Simulation summary

| crystal | system | theory | remark | result |
|---|---|---|---|---|
| the reaction CHCHCHCHC* + O* → CCHCHCHC* + OH* on Ru(0001) | - | harmonic transition-state theory on RPBE//rev-vdW-DF2 | - | 200 °C forward rate constant per site at unit coverages, log10(k/s⁻¹) -0.3; 300 °C forward rate constant per site at unit coverages, log10(k/s⁻¹) 2.1; 400 °C forward rate constant per site at unit coverages, log10(k/s⁻¹) 3.8; log10 of the site-normalized backward rate constant in s⁻¹ at unit coverages, 300 °C 3.9 |
| decomposition of adsorbed Ta(CH₃C(CH₂)(CH₃)N) to an adsorbed Ta atom and adsorbed CH₃C(CH₂)(CH₃)N on the Si-terminated (101̄2) surface of TaSi₂ | - | harmonic transition-state theory on RPBE//rev-vdW-DF2 | the saddle has no imaginary mode on a rigid slab; the surface itself rearranges | log10(k1/s⁻¹), forward step, T = 200 °C -5.7; log10(k1/s⁻¹), forward step, T = 300 °C -2.5; log10(k1/s⁻¹), forward step, T = 400 °C -0.4; log10 of the site-normalized backward rate constant in s⁻¹ at unit coverages, 300 °C 4.3 |
| step in which adsorbed CH₃CH₂C(C)O and adsorbed O react to give adsorbed CH₃CHC(C)O and adsorbed OH on Mo(321) | - | harmonic transition-state theory on optB88-vdW//rev-vdW-DF2 | the same calculation in rev-vdW-DF2 missed its lab check on barriers | 200 °C forward rate constant per site at unit coverages, log10(k/s⁻¹) 0.3; 300 °C forward rate constant per site at unit coverages, log10(k/s⁻¹) 2.5; 400 °C forward rate constant per site at unit coverages, log10(k/s⁻¹) 4.1; log10 of the site-normalized backward rate constant in s⁻¹ at unit coverages, 300 °C 7.6 |
| CHC* → C2* + H* on Cu(111) | - | harmonic transition-state theory on optB88-vdW//rev-vdW-DF2 | the same calculation in rev-vdW-DF2 missed its lab check on barriers | log10(k1/s⁻¹), forward step, T = 200 °C -1.6; log10(k1/s⁻¹), forward step, T = 300 °C 0.9; log10(k1/s⁻¹), forward step, T = 400 °C 2.7; log10 of the site-normalized backward rate constant in s⁻¹ at unit coverages, 300 °C 5.5 |
| reaction Ti(CH2)* → Ti* + CH2* on Si-terminated C49-TiSi2(021) (axes a < c < b) | - | harmonic transition-state theory on rev-vdW-DF2 | this method missed its lab check on barriers; the saddle has no imaginary mode on a rigid slab; an earlier saddle may be higher | log10(k1/s⁻¹), forward step, T = 200 °C 9.4; log10(k1/s⁻¹), forward step, T = 300 °C 10.0; log10(k1/s⁻¹), forward step, T = 400 °C 10.5; log10 of the site-normalized backward rate constant in s⁻¹ at unit coverages, 300 °C 10.1 |
| reaction cyclo[CH2CHCHCHCHCH]* → C6H6* + H* on Al-terminated γ-TiAl(110) | - | harmonic transition-state theory on rev-vdW-DF2 | this method missed its lab check on barriers | log10(k1/s⁻¹), forward step, T = 200 °C 7.3; log10(k1/s⁻¹), forward step, T = 300 °C 8.3; log10(k1/s⁻¹), forward step, T = 400 °C 9.1; log10 of the site-normalized backward rate constant in s⁻¹ at unit coverages, 300 °C -0.9 |
| SiCl₄* → SiCl₃* + Cl* step on ruthenium/silicon-terminated CsCl-type RuSi(110) | - | harmonic transition-state theory on optB88-vdW//rev-vdW-DF2 | the same calculation in rev-vdW-DF2 missed its lab check on barriers; DFT didn't follow the whole path | log10(k1/s⁻¹), forward step, T = 200 °C 4.8; log10(k1/s⁻¹), forward step, T = 300 °C 6.1; log10(k1/s⁻¹), forward step, T = 400 °C 7.0; log10 of the site-normalized backward rate constant in s⁻¹ at unit coverages, 300 °C -2.4; log₁₀ of the surface reaction probability per collision from the gas phase at 300 °C -5.5 |
| W(C₂H₅)Cl₄* → W(C₂H₄)Cl₄* + H* on W(110) | - | harmonic transition-state theory on r2SCAN+rVV10//rev-vdW-DF2 | the same calculation in rev-vdW-DF2 missed its lab check on barriers | log10(k1/s⁻¹), forward step, T = 200 °C 6.1; log10(k1/s⁻¹), forward step, T = 300 °C 7.2; log10(k1/s⁻¹), forward step, T = 400 °C 8.0; log10 of the site-normalized backward rate constant in s⁻¹ at unit coverages, 300 °C -4.0 |
| the reaction CH2CHCHCH2O* → CH2CHCHCHO* + H* on Rh(211) | - | harmonic transition-state theory on optB88-vdW//rev-vdW-DF2 | the same calculation in rev-vdW-DF2 missed its lab check on barriers | log10(k1/s⁻¹), forward step, T = 200 °C 9.1; log10(k1/s⁻¹), forward step, T = 300 °C 9.8; log10(k1/s⁻¹), forward step, T = 400 °C 10.3; log10 of the site-normalized backward rate constant in s⁻¹ at unit coverages, 300 °C 1.8 |
| step in which adsorbed CH₃CH₂C(O)CHCHCHCH and adsorbed O react to give adsorbed CH₃CH₂C(O)CCHCHCH and adsorbed OH on Co(0001) | - | harmonic transition-state theory on rev-vdW-DF2 | this method missed its lab check on barriers | 200 °C forward rate constant per site at unit coverages, log10(k/s⁻¹) -0.6; 300 °C forward rate constant per site at unit coverages, log10(k/s⁻¹) 1.8; 400 °C forward rate constant per site at unit coverages, log10(k/s⁻¹) 3.6; log10 of the site-normalized backward rate constant in s⁻¹ at unit coverages, 300 °C 2.7 |
| reaction Ta(HN(CH3)2)(N(CH3)2)N* → Ta(N(CH3)2)N* + HN(CH3)2* on N-terminated ε-TaN(10-11) | - | harmonic transition-state theory on rev-vdW-DF2 | this method missed its lab check on barriers | log10(k1/s⁻¹), forward step, T = 200 °C 1.6; log10(k1/s⁻¹), forward step, T = 300 °C 3.9; log10(k1/s⁻¹), forward step, T = 400 °C 5.4; log10 of the site-normalized backward rate constant in s⁻¹ at unit coverages, 300 °C 1.7 |
| Ir(CH₂CHCH₂)₂(ads) → Ir(CH₂CHCH₂)(CH₂CHCH)(ads) + H(ads) on Si-terminated IrSi(011) (axes b < a < c) | - | harmonic transition-state theory on RPBE//rev-vdW-DF2 | - | log10(k1/s⁻¹), forward step, T = 200 °C 8.4; log10(k1/s⁻¹), forward step, T = 300 °C 9.4; log10(k1/s⁻¹), forward step, T = 400 °C 10.2; log10 of the site-normalized backward rate constant in s⁻¹ at unit coverages, 300 °C 8.7 |
| cyclo[CCCH₂CHCCHCH₂CH]* + O* → cyclo[CCCH₂CHCCCH₂CH]* + OH* on Ir(111) | - | harmonic transition-state theory on optB88-vdW//rev-vdW-DF2 | the same calculation in rev-vdW-DF2 missed its lab check on barriers; a much lower path may exist | 200 °C forward rate constant per site at unit coverages, log10(k/s⁻¹) -1.2; 300 °C forward rate constant per site at unit coverages, log10(k/s⁻¹) 1.4; 400 °C forward rate constant per site at unit coverages, log10(k/s⁻¹) 3.2; log10 of the site-normalized backward rate constant in s⁻¹ at unit coverages, 300 °C 2.9 |
| *CH₃C(CH₃)NCCH₂ → *CH₃C(CH₂)NCCH₂ + *H on NiSi₂(111) (Si-terminated) | - | harmonic transition-state theory on r2SCAN+rVV10//rev-vdW-DF2 | the same calculation in rev-vdW-DF2 missed its lab check on barriers | log10(k1/s⁻¹), forward step, T = 200 °C 4.5; log10(k1/s⁻¹), forward step, T = 300 °C 5.8; log10(k1/s⁻¹), forward step, T = 400 °C 6.7; log10 of the site-normalized backward rate constant in s⁻¹ at unit coverages, 300 °C 5.4 |
| the reaction Al(CH3)3* → Al(CH3)2* + CH3* on Al/Rh-terminated RhAl(110) | - | harmonic transition-state theory on optB88-vdW//rev-vdW-DF2 | the same calculation in rev-vdW-DF2 missed its lab check on barriers | log10(k1/s⁻¹), forward step, T = 200 °C 12.8; log10(k1/s⁻¹), forward step, T = 300 °C 12.8; log10(k1/s⁻¹), forward step, T = 400 °C 12.8; log10 of the site-normalized backward rate constant in s⁻¹ at unit coverages, 300 °C 12.7; log₁₀ of the surface reaction probability per collision from the gas phase at 300 °C 0.0 |
| the reaction CHC(CH)CH* → CHCCH* + CH* on Si-terminated hexagonal MoSi2(10-11) | - | harmonic transition-state theory on r2SCAN+rVV10//rev-vdW-DF2 | the same calculation in rev-vdW-DF2 missed its lab check on barriers; the surface itself rearranges | log10(k1/s⁻¹), forward step, T = 200 °C -1.4; log10(k1/s⁻¹), forward step, T = 300 °C 1.2; log10(k1/s⁻¹), forward step, T = 400 °C 3.1; log10 of the site-normalized backward rate constant in s⁻¹ at unit coverages, 300 °C -0.6 |
| surface reaction Al(C₂H₅)₂* + ScCl₃* ⟶ Al(C₂H₅)₂Cl* + ScCl₂* on the Al/Sc-terminated Al₃Sc(111) slab | - | harmonic transition-state theory on rev-vdW-DF2 | this method missed its lab check on barriers; a lower path, on which other bonds change too, may exist; only an estimate, as no saddle converged | 200 °C forward rate constant per site at unit coverages, log10(k/s⁻¹) 1.2; 300 °C forward rate constant per site at unit coverages, log10(k/s⁻¹) 3.1; 400 °C forward rate constant per site at unit coverages, log10(k/s⁻¹) 4.4; log10 of the site-normalized backward rate constant in s⁻¹ at unit coverages, 300 °C 9.1 |
| reaction TiCpCl* → TiCl* + (Cp)* on N/Ti-terminated TiN(100) | - | harmonic transition-state theory on r2SCAN+rVV10//rev-vdW-DF2 | the same calculation in rev-vdW-DF2 missed its lab check on barriers | log10(k1/s⁻¹), forward step, T = 200 °C -9.4; log10(k1/s⁻¹), forward step, T = 300 °C -5.3; log10(k1/s⁻¹), forward step, T = 400 °C -2.4; log10 of the site-normalized backward rate constant in s⁻¹ at unit coverages, 300 °C 9.5 |
| the reaction Ni(CH3CH(CH2)CH3)(tmeda)Cl* → Ni(tmeda)Cl* + CH3CH(CH2)CH3* on Al/Ni-terminated NiAl(110) | tmeda: tetramethylethylenediamine | harmonic transition-state theory on RPBE//rev-vdW-DF2 | - | log10(k1/s⁻¹), forward step, T = 200 °C -1.8; log10(k1/s⁻¹), forward step, T = 300 °C 0.8; log10(k1/s⁻¹), forward step, T = 400 °C 2.7; log10 of the site-normalized backward rate constant in s⁻¹ at unit coverages, 300 °C -3.3 |
| the reaction BBB* → B2* + B* on Si-terminated NbSi2(10-12) | - | harmonic transition-state theory on optB88-vdW//rev-vdW-DF2 | the same calculation in rev-vdW-DF2 missed its lab check on barriers; the surface itself rearranges; the saddle has no imaginary mode on a rigid slab | log10(k1/s⁻¹), forward step, T = 200 °C 9.4; log10(k1/s⁻¹), forward step, T = 300 °C 10.0; log10(k1/s⁻¹), forward step, T = 400 °C 10.4 |
| cyclopentadienyl formation via cyclo[CH(SiCl₃)CHCHCHCH]* → C5H5* + SiCl₃* on MnP-type RhSi(011) with Si termination (lattice constants b < a < c) | - | harmonic transition-state theory on optB88-vdW//rev-vdW-DF2 | the same calculation in rev-vdW-DF2 missed its lab check on barriers | log10(k1/s⁻¹), forward step, T = 200 °C -1.3; log10(k1/s⁻¹), forward step, T = 300 °C 1.5; log10(k1/s⁻¹), forward step, T = 400 °C 3.5; log10 of the site-normalized backward rate constant in s⁻¹ at unit coverages, 300 °C -3.0; log₁₀ of the surface reaction probability per collision from the gas phase at 300 °C -2.8 |
| SiN* → N* + Si* on Al-terminated θ-CuAl₂(001) | - | harmonic transition-state theory on RPBE//rev-vdW-DF2 | the saddle has no imaginary mode on a rigid slab | log10(k1/s⁻¹), forward step, T = 200 °C 10.2; log10(k1/s⁻¹), forward step, T = 300 °C 10.8; log10(k1/s⁻¹), forward step, T = 400 °C 11.1; log10 of the site-normalized backward rate constant in s⁻¹ at unit coverages, 300 °C 1.5 |
| reaction Ta(CH3C(CH2)(CH3)N)(N(CH3)2)3* → Ta(N(CH3)2)3* + CH3C(CH2)(CH3)N* on Al-terminated Al3Ta(110) | - | harmonic transition-state theory on rev-vdW-DF2 | this method missed its lab check on barriers | log10(k1/s⁻¹), forward step, T = 200 °C -9.4; log10(k1/s⁻¹), forward step, T = 300 °C -5.4; log10(k1/s⁻¹), forward step, T = 400 °C -2.6; log10 of the site-normalized backward rate constant in s⁻¹ at unit coverages, 300 °C -1.8 |